the gas-phase reaction MoBr4 + H2 → MoHBr3 + HBr
functional: ωB97M-V
remark: not checked against measurements; oxidative addition wasn't searched
activation enthalpy at 298 K (one step, from separated reactants): 120.9 kJ/mol
Gibbs energy of activation at 298 K and 1 bar (one step, from separated reactants): 151 kJ/mol
Gibbs energy of activation at 500 K and 1 bar (one step, from separated reactants): 171 kJ/mol
Gibbs energy of activation at 700 K and 1 bar (one step, from separated reactants): 192 kJ/mol
activation entropy at 298 K and 1 bar (one step, from separated reactants): -100 J/(mol K)

gas-phase electron-impact dissociative ionization e + AgCl(N2) → AgCl⁺ + N2 + 2e
functional: B2GP-PLYP-D3(BJ)//ωB97X-D3(BJ)
remark: not checked against measurements
thermochemical threshold energy at 0 K: 10.43 eV

a-SiO2 with a surface OH coverage of 4.1 per nm², reaction C5H13O2Si* + H* → C3H8 + C2H6O2Si* at a full inhibitor layer of trimethoxy(propyl)silane (bound by Si(nPr)(OMe)3 + H* → SiC5H13O2* + CH4O; 2.8 per nm²), 1.45 nm² supercell
functional: r2SCAN+rVV10
remark: this method missed its lab check on layers' densities and losses; one patch of a glass that a learned potential made; the slab has a lower form
reaction energy (to the adsorbed products): -0.83 eV
reaction energy (to the separated products): -0.63 eV
desorption energy of the gaseous product: 0.21 eV

amorphous mixed oxide of indium, gallium and zinc in the atomic proportions 1:4:1, Ga atom (neighbours O at 1.81, 1.85, 1.87 and 1.90 Å; nearest metal Ga at 3.19 Å; 6.79 Å from the defect) at an O vacancy holding one H (charge 0; as H on metal; the missing O was bonded to 1 In, 2 Ga and 1 Zn; nearest metals Ga at 1.8 Å, Zn at 2.1 Å, In at 2.3 Å, Ga at 2.5 Å and Ga at 3.5 Å)
functional: LAK on r2SCAN geometries
remark: a learned potential made the glass; it may ionize in a larger cell; this form is never the stable one in HSE06
net s spin on the atom (in its PAW sphere): 0.010 electrons
net p spin on the atom (in its PAW sphere): 0.005 electrons
net d spin on the atom (in its PAW sphere): 0.001 electrons

bare W(110), reaction SiMe3(NMe2) → C5H14NSi* + H* (by C-H scission; SiMe3(NMe2) = (dimethylamino)trimethylsilane), 1.13 nm² cell, gas at 10 Pa
functional: transition-state theory on optB88-vdW//r2SCAN+rVV10
remark: r2SCAN+rVV10 missed its lab check on sticking probabilities; assumes that the H is carried off
log10 of the net rate per site in s⁻¹, ignoring competing reactions (150 °C): 4.4
log10 of the net rate per site in s⁻¹, ignoring competing reactions (250 °C): 4.2
log10 of the net rate per site in s⁻¹, ignoring competing reactions (350 °C): 3.4
log10 of the net rate per site in s⁻¹, ignoring competing reactions (450 °C): 2.7

orthorhombic ZrO2 in Pca21, #29, substitutional Si impurity at the Zr site
functional: HSE06
remark: this charge state isn't settled
distance from the Si atom to its nearest neighbour, O (charge -2): 1.75 Å
displacement of the Si atom from the lattice site (charge -2): 0.53 Å

NiAs-type RhTe, geometry optimized at the r²SCAN level
functional: r2SCAN
product ρλ of resistivity and mean free path (constant mean free path, along a): 12.3 ×10⁻¹⁶ Ω m²
product ρλ of resistivity and mean free path (constant mean free path, along c): 7.85 ×10⁻¹⁶ Ω m²
product ρλ of resistivity and mean free path (constant mean free path, from the conductivity's mean over directions): 10.3 ×10⁻¹⁶ Ω m²

amorphous Ga-Zn oxide (Ga:Zn = 1:2), Zn atom (bonded to 4 O; 2.94 Å from the defect) at an O vacancy holding one H (charge -1; as H on metal; the missing O was bonded to 1 Ga and 3 Zn; nearest metals Zn at 1.5 Å, Zn at 1.6 Å, Zn at 1.8 Å, Zn at 2.0 Å and Zn at 3.3 Å)
functional: r2SCAN
remark: not checked against measurements; a learned potential made the glass; metals trap two of the electrons, and in HSE06 such forms are almost never as stable as charge +1; without the cell's charged background, about 0.2 eV higher per unit of positive charge; with the core hole its sign may differ
initial-state Zn 1s binding-energy shift (relative to its element's mean in the defect-free film): 0.10 eV
initial-state Zn 1s binding-energy shift (relative to the same atom without the defect): 0.24 eV

zincblende SiC, substitutional Ni impurity at the C site, 1E20 defects/cm3 of charge +2, Ni shifted off its lattice site (interstitial-like, adjacent vacancy), phonon scattering by carriers not included
functional: r2SCAN + T-matrix and Boltzmann transport
remark: this method missed its lab check on dopants that give free carriers; the defect's scattering is probably a little low
mean phonon-defect scattering rate from the force-constant change alone (2 THz): 0.58 ns⁻¹
mean phonon-defect scattering rate from the force-constant change alone (3 THz): 4.7 ns⁻¹
mean phonon-defect scattering rate from the force-constant change alone (4 THz): 42 ns⁻¹
mean phonon-defect scattering rate from the force-constant change alone (6 THz): 87 ns⁻¹
mean phonon-defect scattering rate from the force-constant change alone (8 THz): 160 ns⁻¹
mean phonon-defect scattering rate from the force-constant change alone (12 THz): 130 ns⁻¹

wet-etch step in which H2F3⁻(aq) cleaves the Si-Si bond of SiH3-SiH3 (cluster model of Si), associative pathway, 3 additional explicit waters, etchant concentration 1 mol/L
functional: PBE0-D3(BJ)/SMD//B3LYP-D4
remark: this method missed its lab check
Gibbs energy barrier at 25 °C (largest rise from the reactants or any minimum reached first): 95.9 kJ/mol
log10 of the Eyring rate per bond in s⁻¹ (25 °C, 1 mol/L of etchant): -4.0

La-doped m-Hf0.5Zr0.5O2 (P21/c), 6.25 cat% La, with 1.56% compensating O vacancies, zero stress, one Hf15Zr15La2O63 special quasirandom structure (SQS)
functional: LDA
mean static permittivity (at fixed strain): 19.1
lowest principal static permittivity (at fixed strain): 15.8
middle principal static permittivity (at fixed strain): 20.0
highest principal static permittivity (at fixed strain): 21.5

isolated neutral Zn–Sn diatomic system, best candidate found for the electronic ground state
functional: scalar-relativistic r2SCAN
highest occupied orbital energy (0.7 Å apart): -6.93 eV
highest occupied orbital energy (0.8 Å apart): -7.44 eV
highest occupied orbital energy (0.9 Å apart): -6.52 eV
highest occupied orbital energy (1 Å apart): -5.66 eV
highest occupied orbital energy (1.1 Å apart): -5.27 eV
highest occupied orbital energy (1.2 Å apart): -5.39 eV